Calculated properties

amorphous InGaZn<sub>4</sub>O<sub>7</sub> with an amorphous Al<sub>2</sub>O<sub>3</sub> overlayer, Al atom (bonded to 4 O at 1.69 to 1.95 Å; 3.2 Å from the defect's centre; 0.3 Å into the amorphous InGaZn4O7 from the interface) at an O vacancy (charge 0; 1.0 Å into the amorphous InGaZn4O7 from the interface) in a stack / HSE06 ΔSCF (remark: atoms' shifts narrowly missed their lab check; one small model of the interface; includes a wider rearrangement of the stack; atoms move off their sites; the frozen core made Al's shifts 12% off in test molecules; includes this model's interface dipole) / core-level Al 2p binding-energy shift (relative to the mean line inside the amorphous Al2O3 without the defect) 0.24 eV
product complex of the gas-phase protolysis Cu(dmap)2 + HI → Cu(dmap)I + Hdmap, doublet; Hdmap: 1-dimethylamino-2-propanol, dmap: 1-dimethylamino-2-propoxide / PBE0-D3(BJ)//ωB97X-D3(BJ) (remark: not checked against measurements) / enthalpy at 298 K relative to the separated reactants -142.1 kJ/mol
(0001)-oriented β-Si<sub>3</sub>N<sub>4</sub> with 6.0 NH<sub>2</sub> and 6.0 NH surface species per nm², loss peak (mostly the scissor of NH2 bonded to Si) in the infrared difference spectrum (after less before, reacting groups only, field normal to the surface, 20 cm-1 line width) of the step N-H* + Si(nPr)(OMe)3 → N-Si(nPr)(OMe)2* + MeOH, 1.5 nm² cell / r2SCAN+rVV10 (remark: not checked against measurements; the product may have lower forms) / infrared intensity lost (per cell, as that of one line of the same height) 67 km/mol
amorphous In-Ga oxide (In:Ga = 1:1), O atom (neighbours Ga at 1.90 Å (which has 4 O), Ga at 1.97 Å (3 O), In at 2.13 Å (5 O), In at 2.24 Å (4 O); 3.14 Å from the defect) at an O vacancy holding one H (charge -1; as H on metal; the missing O was bonded to 1 In and 2 Ga; nearest metals Ga at 2.0 Å, Ga at 2.2 Å, In at 2.3 Å, In at 2.8 Å and In at 3.5 Å) / HSE06 ΔSCF on r2SCAN geometries (remark: not checked against measurements; a learned potential made the glass; metals trap two of the electrons, and in HSE06 such forms are almost never as stable as charge +1; includes a lasting rearrangement of the glass; without the cell's charged background, about 0.2 eV higher per unit of positive charge) / core-level O 1s binding-energy shift (relative to its element's mean in the defect-free film) 0.89 eV
ZnSe, C<sub>Zn</sub>, neutral / r2SCAN / displacement of C from the lattice site 0.00 Å
Ni (#225), freestanding (100) thin film (t = 1.73 nm), 10 atomic layers / r2SCAN on rescaled PBEsol geometries (remark: not checked against measurements) / excess energy over the bulk crystal (0 K) 0.191 eV/atom / excess energy per nominal surface area (0 K) 2.53 J/m²
an O vacancy near the interface of SiO2 on the polar faces of 4H-SiC (model 3), 2.3 Å into the amorphous SiO2 from interface 2, the C face, (000-1), of 4H-SiC against SiO2, at a site bonded to 2 Si / HISS (remark: one site in one model; shallow levels aren't counted) / stable charge across the gap of 4H-SiC 0.00 e
bare tetragonal SrTiO3(001), TiO2-ended, ordered monolayer of the thiol C10H5F17S (R-SH → RS* + H*, R = 1H,1H,2H,2H-perfluorodecyl, H* on a surface anion), 3.3 molecules per nm², 1 per cell / BEEF-vdW on rev-vdW-DF2 geometries (remark: this kind of calculation missed its lab check; such changes were mostly too negative) / change in work function on coating (the step in the vacuum level, with no band bending) 1.25 eV